Q: What does AM05 give for the (100) surface plane of orthorhombic In$_{2}$GaSb$_{3}$ [Imm2, #44] (4.5 Å thick film) (remark: doubtful: it includes the strain energy of another functional's geometry)?
A: The surface energy σ is 0.36 J/m².

Task: estimate the PET-OMat-S (machine-learned potential) result for the (100) surface plane of tetragonal ZrFePdSi$_{2}$ [I-4m2, #119] (7.7 Å thick film).
Answer: surface energy σ 1.91 J/m²

Q: What does PET-OMat-S (machine-learned potential) give for the (10-11) surface plane of ilmenite CdTiO$_{3}$ [R-3, #148] (4.3 Å thick film)?
A: The surface energy σ is 0.83 J/m².

Task: estimate the DFT-PBE result for the (0001) surface plane of hexagonal Pt$_{2}$Si$_{3}$ [P6$_{3}$/mmc, #194] (6.0 Å thick film).
Answer: surface energy σ 1.15 J/m²

Task: estimate the DFT (r2SCAN) result for the (100) surface plane of tetragonal MnFeCo [I4mm, #107] (7.0 Å thick film) (remark: doubtful: it includes the strain energy of another functional's geometry).
Answer: surface energy σ 2.23 J/m²

Q: What does PBEsol+U give for the (101) surface of NiO [P42/mmc] (12.1 Å film) (remark: doubtful: it includes the strain energy of another functional's geometry)?
A: The surface energy σ is 1.52 J/m².

Task: estimate the PET-MAD-S 1.6 (machine-learned potential) result for a (100)-oriented Cs<sub>2</sub>I<sub>6</sub>Pd surface [I4/mmm] (4.6 Å film).
Answer: surface energy σ 0.14 J/m²

Q: What does DFT-PBEsol give for the (110) surface plane of anatase TiO$_{2}$ (4.0 Å thick film)?
A: The surface energy σ is 1.61 J/m².
Experiment gives TiO2 (anatase, I41/amd) a mean surface energy of 0.74 J/m² (anhydrous surface).

Q: What does DFT-PBE give for the (100) surface plane of monoclinic Ge$_{4}$S$_{3}$Se$_{5}$ [C2, #5] (15.3 Å thick film)?
A: The surface energy σ is 0.28 J/m².

Task: estimate the DFT-PBE result for the (110) surface of chalcopyrite CuGaS2 [I-42d] (7.6 Å film).
Answer: surface energy σ 0.41 J/m²

Task: estimate the DFT (r2SCAN) result for the (100) surface plane of orthorhombic In$_{2}$AlAs$_{2}$Sb [Imm2, #44] (8.7 Å thick film).
Answer: surface energy σ 0.55 J/m²

Q: What does MEAM (force field) give for the (111) surface plane of fcc Pd (11.2 Å thick film)?
A: The surface energy σ is 1.43 J/m².
In the lab, Pd (fcc, Fm-3m) shows a mean surface energy of 2.1 J/m².

Task: estimate the rigid-ion Morse (force field) result for the (001) surface plane of rutile GeO$_{2}$ (5.8 Å thick film).
Answer: surface energy σ 1.75 J/m²

Task: estimate the DFT-PBE result for the (001) surface plane of orthorhombic W$_{2}$MoSi$_{6}$ [C222, #21] (19.8 Å thick film) (remark: doubtful: it includes the strain energy of another functional's geometry).
Answer: surface energy σ 2.01 J/m²

Q: What does PET-OMat-S (machine-learned potential) give for the (11-20) surface of NaFeO2 [R-3m] (8.6 Å film)?
A: The surface energy σ is 1.11 J/m².

Task: estimate the PET-MAD-S 1.6 (machine-learned potential) result for the (11-20) surface plane of trigonal Hg$_{2}$SeTe [P3m1, #156] (4.6 Å thick film).
Answer: surface energy σ 0.14 J/m²

Task: estimate the DFT-PBE result for the (10-10) surface of Mo2N [P63/mmc] (7.5 Å film).
Answer: surface energy σ 2.59 J/m²

Task: estimate the DFT-PBE result for the (10-10) surface of NbRu3Al2 [P-3m1] (15.0 Å film).
Answer: surface energy σ 2.51 J/m²

Q: What does DFT-PBEsol give for the (010) surface plane of orthorhombic Ti$_{2}$CN [Pmmn, #59] (8.5 Å thick film)?
A: The surface energy σ is 1.61 J/m².

Task: estimate the LAK result for the (100) surface plane of orthorhombic Al$_{3}$PSb$_{2}$ [Imm2, #44] (6.3 Å thick film) (remark: doubtful: it includes the strain energy of another functional's geometry).
Answer: surface energy σ 0.75 J/m²

Q: What does PET-MAD-S 1.6 (machine-learned potential) give for the (11-20) surface plane of trigonal PbCdSSe [P3m1, #156] (8.1 Å thick film)?
A: The surface energy σ is 0.32 J/m².

Q: What does DFT (LDA) give for the (11-20) surface of InGaAl3As5 [R3m] (4.1 Å film) (remark: doubtful: it includes the strain energy of another functional's geometry)?
A: The surface energy σ is 0.65 J/m².

Q: What does DFT-PBEsol give for the (110) surface of CsCl-type RuSi [Pm-3m] (6.2 Å film)?
A: The surface energy σ is 1.99 J/m².

Task: estimate the DFT-PBE result for the (010) surface plane of orthorhombic Ta$_{2}$O$_{5}$ [Cmmm, #65] (19.5 Å thick film).
Answer: surface energy σ 0.67 J/m²

Task: estimate the WC result for the (001) surface plane of monoclinic Ta$_{3}$GeSi$_{5}$ [C2, #5] (19.8 Å thick film) (remark: doubtful: it includes the strain energy of another functional's geometry).
Answer: surface energy σ 2.64 J/m²

Q: What does DFT-PBEsol give for the (10-11) surface plane of α-MoB$_{2}$ [P6/mmm, #191] (10.2 Å thick film)?
A: The surface energy σ is 1.26 J/m².

Task: estimate the DFT-PBEsol result for the (0001) surface plane of akimotoite (MgSiO$_{3}$) [R-3, #148] (9.1 Å thick film) (remark: doubtful: it includes the strain energy of another functional's geometry).
Answer: surface energy σ 1.03 J/m²

Q: What does PET-OMat-S+D3(BJ) (machine-learned potential) give for the (010) surface of InGaAlP3 [Cm] (8.0 Å film)?
A: The surface energy σ is 0.97 J/m².

Task: estimate the PET-OMat-S (machine-learned potential) result for the (11-20) surface plane of rhombohedral SiC [R-3m, #166] (9.3 Å thick film).
Answer: surface energy σ 2.54 J/m²
Experiment gives SiC (hexagonal, P63mc) a mean surface energy of 3 J/m².

Q: What does PET-OMAD-S (machine-learned potential) give for the (100) surface plane of orthorhombic Ag$_{2}$GeO$_{3}$ [Pmmn, #59] (4.6 Å thick film)?
A: The surface energy σ is 0.75 J/m².

Q: What does PET-MAD-S 1.6 (machine-learned potential) give for the (101) surface plane of tetragonal PtCuAl$_{4}$ [P4/mmm, #123] (6.7 Å thick film)?
A: The surface energy σ is 1.32 J/m².

Q: What does DFT (r2SCAN) give for the (10-10) surface of NbCrGe [P-62m] (17.4 Å film) (remark: doubtful: it includes the strain energy of another functional's geometry)?
A: The surface energy σ is 2.59 J/m².